{"compound": "α-cristobalite SiO2(101) slab bearing 4.9 single silanols (≡Si-OH) per square nanometer of surface", "system": "loss peak (mostly the O-H stretch of weakly hydrogen-bonded OH bonded to Si; the lower in wavenumber of 2 such) in the infrared difference spectrum (after less before, reacting groups only, field normal to the surface, 20 cm-1 line width) of the step O-H* + HfI4 → O-HfI3* + HI, 1.6 nm² surface cell", "method": "r²SCAN+rVV10", "remark": "not checked against measurements; the product may have lower forms", "decrease in IR intensity per cell (single-line equivalent, matched by peak height) [km/mol]": 25}